Simulation summary

Crystal & Case & Method & Remark & Segregation energy from the film's middle (negative if favorable) [eV per Y] \\
\hline
a free-standing (101) film of 6 cation layers cut from tetragonal (P42/nmc) Hf0.5Zr0.5O2 & indexed on a 3.6 × 3.6 × 5.2 Å cell, Hf and Zr in alternate planes, with 2 H2O taken up on each face, doped with 2 Y for Hf and 1 O vacancy per 45 Å² cell, dopants in the outermost cation layer at the face with the higher vacuum level before doping & r2SCAN+rVV10 & this method missed its lab check & -0.454 \\
M-phase (P21/c) HfO$_2$ (001) film with 6 layers of metal ions and vacuum on both sides & 2×1 lateral cell (53 Å²), no adsorbates, 1 substitutional Y at Hf sites and 1 H_i, dopants in cation layer 1 from the surface & r2SCAN on r2SCAN+rVV10 geometries & the same calculation in r2SCAN+rVV10 missed its lab check & -2.038 \\
suspended 6-cation-layer-thick TiO$_2$ membrane cut parallel to the (101) plane of anatase (I41/amd) & 2×1 surface cell, unpassivated surfaces, 2 Y_Ti and 1 V_O per 39 Å² supercell, dopants in the first (outermost) cation layer & PBEsol on r2SCAN+rVV10 geometries & the same calculation in r2SCAN+rVV10 missed its lab check & -0.282 \\
vacuum-separated ZrO$_2$ (111) slab containing 6 cation planes and constructed from the non-centrosymmetric orthorhombic structure (space group Pca2_1) & P$_s$ ∥ c, OH⁻-covered positive face and H⁺-covered negative face (1 each), 2 Y on Zr and 1 V_O per 46 Å² cell, dopants in the surface cation layer under the H⁺ & LDA on r2SCAN+rVV10 geometries & the same calculation in r2SCAN+rVV10 missed its lab check; includes a lasting rearrangement of the host & -0.602 \\